{"compound": "clean GaN(0001) with N adatoms, strained by +3.0% in its plane", "system": "reaction 2 N (adatoms) → N2(g) (desorption of a group V dimer) at two adatoms in neighbouring hollows (bare N and bare N), not counting the cost of moving one adatom there from the 2×2 pattern, 1.11 nm² cell", "method": "r2SCAN+rVV10", "remark": "the surface rearranged as it relaxed", "transition-state interatomic distance of the N–N bond made in the reaction [Å]": 2.15, "length of the shortest of 6 scissile N–Ga bonds in the TS geometry [Å]": 1.94, "TS bond length r(N–Ga), longest of 6 bonds broken in the reaction [Å]": 3.28, "lower bound on ν_imag at the transition state [cm^-1]": 289}